DFT results

Crystal, Space group, Method, Result
monoclinic C5H12ClGaO, No. 14, r2SCAN, r2SCAN gap without the coupling 5.44 eV
tetragonal BaCu9Ge4, No. 140, r2SCAN, width of hyperbolic range 0.00 eV; mean interband ε2 from 800 to 2500 nm 45